vdW-DF3-opt2 predicts that B3 aluminum monophosphide has a net moment of 0.00 μB/atom. r2SCAN+rVV10 gives cubic NaPrTe2 (space group Fd-3m) (remark: 4f moments left out) a net moment of 0.00 μB/atom. r2SCAN+U predicts that monoclinic MgNi4O5(O2)2 (space group P2/c) has a net moment of 0.57 μB/atom. DFT-r2SCAN predicts that cubic La4AgTe3 (space group Pm-3m) has a net moment of 0.18 μB/atom. DFT-r2SCAN gives orthorhombic barium metaniobate (BaNb2O6) (space group Pbam) a net moment of 0.00 μB/atom. DFT-r2SCAN predicts that orthorhombic potassium metagallate (KGaO2) (space group Ima2) has a net moment of 0.00 μB/atom. DFT-r2SCAN gives orthorhombic HfNiGe (space group Pnma) a net moment of 0.00 μB/atom. DFT-r2SCAN gives rhombohedral KTmO2 (space group R-3m) (remark: 4f moments left out) a net moment of 0.00 μB/atom. r2SCAN+rVV10 gives Ce3SbTe2 (space group P-3m1) (remark: the magnetic order is undecided) a net moment of 0.16 μB/atom. DFT-r2SCAN predicts that monoclinic Cu2CdSiSe3S (space group Cm) has a net moment of 0.00 μB/atom. DFT-r2SCAN predicts that hexagonal Ta2V3Si (space group P6_3/mmc) has a net moment of 0.00 μB/atom. DFT-r2SCAN predicts that monoclinic Ba3Ca2Si2N6 (space group C2/c) has a net moment of 0.00 μB/atom. DFT-r2SCAN gives orthorhombic Fe4Ni5Zn (space group Pmmm) (remark: the magnetic order is undecided) a net moment of 1.45 μB/atom. r2SCAN+U predicts that tetragonal ZnCo3Fe8O16 (space group P-4m2) has a net moment of 1.11 μB/atom. r2SCANh gives W2O5 (space group Cmmm) (remark: the magnetic order is undecided) a net moment of 0.00 μB/atom. DFT-r2SCAN gives BaAg2F4 (space group I41/a) a net moment of 0.00 μB/atom. DFT-r2SCAN predicts that orthorhombic La3Ni2Si3 (space group Cmcm) has a net moment of 0.00 μB/atom. DFT-HSE06 gives double perovskite Sr2InTaO6 a net moment of 0.00 μB/atom. DFT-r2SCAN predicts that tetragonal BeGaAlTe4 (space group I-4) has a net moment of 0.00 μB/atom. r2SCAN+rVV10 gives Sc2BiSe (space group P63/mmc) a net moment of 0.00 μB/atom. DFT-r2SCAN gives monoclinic Mg2SnGeN4 (space group Pc) a net moment of 0.00 μB/atom. DFT-r2SCAN predicts that cubic Nb4Co2N (space group Fd-3m) has a net moment of 0.43 μB/atom. HSEsol gives AgZnGaTe3 (space group Cm) a net moment of 0.00 μB/atom. DFT-r2SCAN gives ZrAl8C7 (space group R-3m) a net moment of 0.00 μB/atom. DFT-HSE06 predicts that tetragonal HfGe2O6 (space group P4_2/mnm) has a net moment of 0.00 μB/atom. r2SCAN+rVV10 predicts that trigonal elemental selenium (space group P3_121) has a net moment of 0.00 μB/atom. DFT-r2SCAN gives orthorhombic KSrNb2O6F (space group Imma) a net moment of 0.00 μB/atom. r2SCAN+rVV10 gives hexagonal tripotassium bismuthide (space group P6_3/mmc) a net moment of 0.00 μB/atom. r2SCAN+rVV10 predicts that white P (space group P-1) has a net moment of 0.00 μB/atom. DFT-HSE06 gives AlSbO3 (space group R3m) a net moment of 0.00 μB/atom. r2SCANh predicts that tetragonal AgZn2GaSe4 (space group I-42m) has a net moment of 0.00 μB/atom. HSE06+D3 predicts that orthorhombic BiSbS3 (space group Pnma) has a net moment of 0.00 μB/atom.